{"compound": "Ru on CdSe(10-10)", "method": "r2SCAN", "specific interfacial energy [J m-2]": 1.53}
{"compound": "alumina(100) (C2/m)/lithium bromide (110) (Fm3̄m) heterostructure", "method": "r2SCAN+rVV10 with HSE06 band edges", "barrier height for holes going from the film to the substrate [eV]": -0.39, "barrier height for electrons going from the substrate to the film [eV]": 0.11}
{"compound": "beryllium telluride (110) (F4̄3m)/cadmium sulfide (110) (F4̄3m) heterostructure", "method": "HSE06", "barrier height for holes going from the film to the substrate [eV]": 1.35}
{"compound": "junction between Si₀.₇₈₁₂₅Ge₀.₂₁₈₇₅ and Si₀.₉₆₈₇₅Sn₀.₀₃₁₂₅ on Si₀.₇₅Ge₀.₂₅(001)", "method": "HSE06 + SOC", "barrier height for electrons going from the first layer to the second layer [eV]": -0.111, "barrier height for holes going from the first layer to the second layer [eV]": 0.070, "calculated E_g(first layer) [eV]": 1.023, "calculated E_g(second layer) [eV]": 0.982}
{"compound": "alumina with a crystalline TiVN₂ overlayer, interfacial oxygen 4.5 nm⁻²", "method": "r2SCAN", "remark": "a learned potential made the glass", "work function of the separated electrode [eV]": 5.840}
{"compound": "CrO₂F₂ (2L)", "method": "r2SCAN+rVV10", "work of separation [J m-2]": 0.255, "k_s [GPa/nm]": 39.9, "vertical separation Δz from the lower layer's top atom to the upper layer's bottom atom [Å]": 1.207}
{"compound": "Fm-3m SrF2(111) on P-6m2 WN(10-10)", "method": "r2SCAN+rVV10", "remark": "this method missed its lab check", "out-of-plane optical permittivity ε_∞,⊥ of the film": 2.18}
{"compound": "Pnma LaScO3(001) on Fm-3m Ag(110)", "method": "r2SCAN+rVV10", "remark": "this method missed its lab check", "film material's bulk k-value (static, out-of-plane)": 29.9, "optical permittivity ε_opt of the film material (bulk crystal, along the film normal)": 4.74}
{"compound": "hafnium silicate (100) (I4₁/amd)/praseodymium(III) oxide (0001) (P3̄m1) heterostructure", "method": "r2SCAN+rVV10 with HSE06 band edges", "remark": "4f levels left out", "barrier height for holes going from the film to the substrate [eV]": -1.16, "barrier height for electrons going from the substrate to the film [eV]": 0.93}
{"compound": "zirconia with a HfLu overlayer", "method": "r2SCAN", "remark": "a learned potential made the glass", "work function of the separated electrode [eV]": 3.231, "ideal work of separation with unrelaxed surfaces [J m-2]": 4.324}
{"compound": "zirconia with a crystalline W₃Pt overlayer, interfacial oxygen 7 nm⁻²", "method": "r2SCAN", "remark": "a learned potential made the glass", "work function of the separated electrode [eV]": 5.609, "ideal work of separation with unrelaxed surfaces [J m-2]": 2.172}
{"compound": "alumina with a crystalline ZrAlC₂ overlayer, interfacial oxygen 7 nm⁻²", "method": "r2SCAN", "remark": "a learned potential made the glass; this method failed its lab check", "effective workfunction Φ_eff [eV]": 4.748}
{"compound": "TaCr2 on SiGe(110)", "method": "r2SCAN with HSE06 band edges", "remark": "this method failed its lab check", "Schottky barrier to the conduction band [eV]": 0.80, "Schottky barrier to the valence band [eV]": 0.23}
{"compound": "Sc₃CoC₄ deposited on zinc telluride (001)", "method": "r2SCAN", "specific interfacial energy [J m-2]": -0.27}
{"compound": "junction between NaTa₀.₅Nb₀.₅O₃ and potassium tantalate on CaHfO₃(001)", "method": "a dielectric-dependent hybrid + SOC", "barrier height for holes going from the first layer to the second layer [eV]": 0.138, "calculated E_g(first layer) [eV]": 3.557, "calculated E_g(second layer) [eV]": 3.776}
{"compound": "tungsten carbide deposited on AlGaN₂(0001)", "method": "r2SCAN", "specific interfacial energy [J m-2]": 3.02}
{"compound": "hafnium oxide (210) (Pca2₁)/calcium hexafluoroplatinate (011̄2) (R3̄) heterostructure", "method": "r2SCAN+rVV10 with HSE06 band edges", "barrier height for holes going from the film to the substrate [eV]": 1.01, "barrier height for electrons going from the substrate to the film [eV]": 2.40}
{"compound": "P63/mmc Ti2AlN(0001) on Pnma Sb2S3(101)", "method": "r2SCAN+rVV10", "remark": "this method failed a lab check: work of separation", "work of separation [J m-2]": 3.51}
{"compound": "strontium(111) on top of molybdenum monoboride (112) (α-MoB structure)", "method": "r2SCAN+rVV10", "work of separation [J m-2]": 2.13, "work of adhesion (limited to the metal's work of cohesion) [J m-2]": 0.86, "contact angle θ [°]": 0, "interlayer distance at the interface [Å]": 2.32}
{"compound": "dihafnium silicide deposited on silicon(111), with segregated S", "method": "r2SCAN with HSE06 band edges", "remark": "this method failed its lab check", "Schottky barrier to the conduction band [eV]": 0.48, "Schottky barrier to the valence band [eV]": 0.64}
{"compound": "P-4m2 InGaAs2(112) [zincblende (110)] on F-43m BeTe(110)", "method": "r2SCAN+rVV10 with HSE06 band edges", "remark": "not checked against measurements", "barrier height for holes going from the film to the substrate [eV]": 0.43, "barrier height for electrons going from the substrate to the film [eV]": -1.40}
{"compound": "Re(0001) on GeO2(0001) (quartz structure)", "method": "r2SCAN+rVV10", "remark": "this method failed a lab check: a work of adhesion's change between two substrates", "work of separation [J m-2]": 1.44, "work of adhesion (limited to the metal's work of cohesion) [J m-2]": 1.44, "contact angle θ [°]": 123}
{"compound": "bilayer CrGeTe3", "method": "r2SCAN+rVV10", "remark": "this method failed a lab check: work of separation", "work of separation [J m-2]": 0.282}
{"compound": "Sn impurity in Au at T = 500 K", "method": "r2SCAN", "ΔG_seg at grain boundaries [eV]": -0.454, "segregation energy at the most favorable site [eV]": -0.454, "volume change per solute atom [Å^3]": 5.087}
{"compound": "C2/c Y2MoO6(010) on P-3m1 MgI2(0001)", "method": "r2SCAN+rVV10 with HSE06 band edges", "barrier height for holes going from the film to the substrate [eV]": -0.96, "barrier height for electrons going from the substrate to the film [eV]": -1.76}
{"compound": "In0.8125Ga0.1875As/InAs0.4375P0.5625 on In0.9375Al0.0625P(001)", "method": "HSE06 + SOC", "barrier height for electrons going from the first layer to the second layer [eV]": 0.218, "barrier height for holes going from the first layer to the second layer [eV]": 0.252, "calculated E_g(first layer) [eV]": 0.428, "calculated E_g(second layer) [eV]": 0.898}
{"compound": "barium titanate (110) (P4mm)/SrZrN₂(101̄4) (R3̄m) heterostructure", "method": "r2SCAN+rVV10 with HSE06 band edges", "barrier height for holes going from the film to the substrate [eV]": -2.60, "barrier height for electrons going from the substrate to the film [eV]": -0.46}
{"compound": "strontium molybdate (001) (I4₁/a)/copper(I) bromide (100) (F4̄3m) heterostructure", "method": "r2SCAN+rVV10 with HSE06 band edges", "barrier height for holes going from the film to the substrate [eV]": -3.45, "barrier height for electrons going from the substrate to the film [eV]": -0.46}
{"compound": "K on InP(110)", "method": "r2SCAN with HSE06 band edges", "remark": "this method failed a lab check: a barrier's change between two contacts on one III–V crystal; this method failed a lab check: a barrier's change between two nitrides or other such compounds on Si or Ge", "Schottky barrier to the conduction band [eV]": 0.22, "Schottky barrier to the valence band [eV]": 1.12}
{"compound": "crystalline Ta3AlN4 on amorphous ZrO2 with 7 O/nm² between them", "method": "r2SCAN with HSE06 band edges", "remark": "a learned potential made the glass; doubtful", "Schottky barrier to the valence band [eV]": 3.862}
{"compound": "IrGe(011) (Pnma)/chromium aluminum carbide (0001) (P6₃/mmc) stack", "method": "r2SCAN+rVV10", "work of separation [J m-2]": 4.04, "shortest film–substrate distance [Å]": 2.28, "contact potential difference (CPD) [eV]": 0.10}
{"compound": "MgS0.375Se0.3125Te0.3125/MgSe0.9375Te0.0625 on MgSe0.9375Te0.0625(001)", "method": "HSE06 + SOC", "barrier height for electrons going from the first layer to the second layer [eV]": -0.137, "barrier height for holes going from the first layer to the second layer [eV]": 0.326, "calculated E_g(first layer) [eV]": 3.025, "calculated E_g(second layer) [eV]": 3.214}